First-principles data

trigonal lithium aluminum disulfide in P3m1 was studied in PET-OMat-S (machine-learned potential), where its heat of formation equals -1.15 eV/atom.